Simulation summary

formula  space group  method  width of the hyperbolic region [eV]  mean ε2 over 800–2500 nm (interband only, no Drude term)
Y-Ga-Al compound Y2Ga2Al  Immm  r2SCAN meta-GGA  0.00  24
CaRuIrGa2  P4/nmm  r2SCAN meta-GGA  0.00  43
BaPd4Sn2  I4/mcm  r2SCAN meta-GGA  0.00  30
Ta-Ni-Au compound TaNiAu2  P4mm  r2SCAN meta-GGA  0.00  45
RhAu4  I4/m  r2SCAN meta-GGA  0.00  29
calcium copper phosphide CaCuP2  Fmm2  r2SCAN meta-GGA  0.36  16
La-Mg-Ga compound La3Mg7Ga4  C2/m  r2SCAN meta-GGA  0.00  41
Ca-Cu-In compound CaCuIn  Pnma  r2SCAN meta-GGA  0.00  37
calcium rhodium silicide Ca2Rh5Si4  Fmmm  r2SCAN meta-GGA  0.00  24
Mg-Ni-In compound MgNi3In2  P6/mmm  r2SCAN meta-GGA  0.00  35
Y-Cu-Zn compound YCuZn4  Pmma  r2SCAN meta-GGA  0.00  34
V-Fe compound V8Fe  I4/mmm  r2SCAN meta-GGA  0.00  42
Sc-Au-Ga compound Sc3Au2Ga3  P-62m  r2SCAN meta-GGA  0.00  49
Ta3Ru  P4/mmm  r2SCAN meta-GGA  0.00  47
titanium tin bismuth nitride Ti4SnBiN2  P-6m2  r2SCAN meta-GGA  0.00  35
Sc-Ag-Ga compound Sc2AgGa9  P4/mmm  r2SCAN meta-GGA  0.00  73
Ca-Ni-Cu-Ga compound CaNi2CuGa4  R-3m  r2SCAN meta-GGA  0.00  25
Sc-Zr-Rh compound ScZr6Rh2  C2/m  r2SCAN meta-GGA  0.00  49
strontium platinum copper antimonide Sr2Pt4CuSb3  P-4m2  r2SCAN meta-GGA  0.00  20
Ca-Pt-In compound CaPtIn3  I4mm  r2SCAN meta-GGA  0.00  18
Sr2ScAg3Sn4  P-4m2  r2SCAN meta-GGA  0.08  20
palladium bismuth phosphide Pd7BiP2  I4/mmm  r2SCAN meta-GGA  0.07  40
Pd-Zn compound Pd3Zn8  C2/m  r2SCAN meta-GGA  0.00  36
Ir-Pd compound IrPd5  P-6m2  r2SCAN meta-GGA  0.00  57